DFT results

Crystal, Space group, Functional, Result
Sr2ZnBi2, Ibam, PBE, cell volume per atom 34 Å3/atom
TiWMoC2, R3m, PET-OMat-S (machine-learned potential), bulk modulus B0 232 GPa